DFT results

When the step in which adsorbed CH₃OH and adsorbed I react to give adsorbed CH₃O and adsorbed HI on Mo(110) is calculated with harmonic transition-state theory on r2SCAN+rVV10//rev-vdW-DF2 (remark: the same calculation in rev-vdW-DF2 missed its lab check on barriers), the common logarithm of the rate constant of the forward reaction in s⁻¹ per site, at 200 °C and unit coverages is -0.7, the common logarithm of the rate constant of the forward reaction in s⁻¹ per site, at 300 °C and unit coverages is 1.6, the common logarithm of the rate constant of the forward reaction in s⁻¹ per site, at 400 °C and unit coverages is 3.2 and the log10(k_rev/s⁻¹) at 300 °C, per site at unit coverages is 9.4. When the reaction CCH2CH2CH(O)CHC* → CCH2CHCH(O)CHC* + H* on Ru(0001) is calculated with harmonic transition-state theory on optB88-vdW//rev-vdW-DF2 (remark: the same calculation in rev-vdW-DF2 missed its lab check on barriers), the decadic logarithm of the forward rate coefficient in s⁻¹ at 200 °C is 2.7, the decadic logarithm of the forward rate coefficient in s⁻¹ at 300 °C is 4.6, the decadic logarithm of the forward rate coefficient in s⁻¹ at 400 °C is 6.0 and the log10(k_rev/s⁻¹) at 300 °C, per site at unit coverages is 7.1.